{"compound": "interstitially dissolved C at the Σ5 (210)[001] symmetric tilt GB of fcc Cu", "system": "one C atom per 0.14 nm² of boundary, pulled along its normal at 0 K with the lateral lattice held, 30-site bicrystal 3.6 Å across at its narrowest with boundaries 12 Å apart, strain counted from the clean bicrystal's length, tension positive", "method": "PBEsol", "σnn(ε = 0%) [GPa]": -2.4, "σnn(ε = 3%) [GPa]": 4.4, "σnn(ε = 6%) [GPa]": 9.9, "σnn(ε = 9%) [GPa]": 14.0, "σnn(ε = 12%) [GPa]": 17.0, "σnn(ε = 15%) [GPa]": 19.2}
{"compound": "Σ11 (113)[1-10] symmetric tilt grain boundary in fcc Ir", "system": "pulled along its normal at 0 K with the lateral lattice held, 22-site bicrystal 2.7 Å across at its narrowest with boundaries 13 Å apart, 450 eV cutoff, strain counted from the clean bicrystal's length, tension positive", "method": "r2SCAN", "remark": "a rearranged structure's, as it has already given way in part", "σnn(ε = 12%) [GPa]": 23.2, "σnn(ε = 15%) [GPa]": 31.1, "σnn(ε = 18%) [GPa]": 36.5, "σnn(ε = 21%) [GPa]": 39.1, "σnn(ε = 24%) [GPa]": 30.6}
{"compound": "perfect crystal of C11b WSi2", "system": "pulled normal to (112) at 0 K with the lateral lattice held and no shear, in its smallest cell, which allows no slip, tension positive", "method": "PBEsol", "σnn(ε = 15.75%) [GPa]": 36.4, "σnn(ε = 16.5%) [GPa]": 36.3, "σnn(ε = 18%) [GPa]": 35.6, "σnn(ε = 21%) [GPa]": 32.9, "σnn(ε = 24%) [GPa]": 30.3}